Calculated properties

We ran LDA on AgAl3 (No. 123) (-3% biaxial strain in the (001) plane) and found that its lowest zone-centre optic mode frequency (negative when imaginary) is 76.29 1/cm.

We ran BLYP on ZrTiCo2As2 (No. 115) and found that its lowest zone-centre optic mode frequency (negative when imaginary) is 130.5 1/cm.